DFT (r2SCAN) gives YSc2Al2N5 (C2/m) (biaxially strained by -1% in the (001) plane) (remark: doubtful) a mean electron mass of 0.39 m_e. WC gives NbCoSi (F-43m) a mean electron mass of 0.21 m_e. revTPSS predicts that YLuAl2O6 (P-3m1) (+2% uniaxial strain along [1-100]) has a mean electron mass of 0.36 m_e. DFT (LDA) gives HfPd2O6 (P-31m) a mean electron mass of 0.56 m_e. DFT (r2SCAN) gives tetragonal hafnium oxide (+0.8% strain applied along the [110] axis) (remark: doubtful: the result may have an error that comes from the set-up or the analysis) a mean electron mass of 0.86 m_e. AM05 predicts that GaSbO4 (gallium antimonate) (Pnc2) (remark: doubtful) has a mean electron mass of 0.19 m_e. DFT (r2SCAN) predicts that ZnHfO3 (R3c) has a mean electron mass of 0.41 m_e. DFT (r2SCAN) predicts that Ca2InSbO6 (R3) has a mean electron mass of 0.40 m_e.